We ran HSE06 on a Se substitutional on O in baddeleyite (zirconium dioxide) (charge -1, spin 1/2, on the O site with 3 Zr at a mean 2.09 Å, about C1 symmetry, nucleus: Zr with 7 O at 2.06 to 2.29 Å, 3.13 Å from the atom with the most spin) (remark: not checked against measurements) and found that its ⁹¹Zr nuclear quadrupole coupling constant (NQCC) is -7.52 MHz and its nuclear quadrupole coupling asymmetry η is 0.70.